First-principles data

ZrTi11O24 (space group Cm) by r2SCAN meta-GGA => net magnetic moment μ 0.00 μB/atom